Calculated properties

crystal; case; functional; result
wz-AlN:Ca,Sn with 16.7% Ca and 16.7% Sn as percentages of all cation sites; unstressed, disorder represented by a single Al32Ca8Sn8N48 quasirandom cell; r2SCAN+rVV10; "average Z*_Born(Al) for directions perpendicular to c 2.59 e; Z*33(Al), mean, with axis 3 along c 2.67 e; average Z*_Born(Ca) for directions perpendicular to c 2.14 e; Z*33(Ca), mean, with axis 3 along c 2.20 e; average Z*_Born(Sn) for directions perpendicular to c 3.20 e; Z*33(Sn), mean, with axis 3 along c 3.43 e"
Hf/C co-substituted wurtzite Al0.75Sc0.25N (2.08% of cation sites Hf, 2.08% of anion sites C); unstressed, disorder represented by a single Al35Sc12HfCN47 quasirandom cell; r2SCAN+rVV10; "average Z*_Born(Al) for directions perpendicular to c 2.62 e; Z*33(Al), mean, with axis 3 along c 2.76 e; average Z*_Born(Sc) for directions perpendicular to c 3.01 e; Z*33(Sc), mean, with axis 3 along c 3.29 e; average Z*_Born(Hf) for directions perpendicular to c 3.02 e; Z*33(Hf), mean, with axis 3 along c 3.55 e"